| crystal | space group | case | method | remark | formation energy E_f [eV] |
|---|---|---|---|---|---|
| Cd7SnS2Se6 | P1 | neutral S vacancy (next to 4 Cd and 2 Sn), 32-atom cell, from the pure elements | r2SCAN+D3(BJ)-ATM | doubtful: it includes the strain energy of another functional's geometry | 2.64 |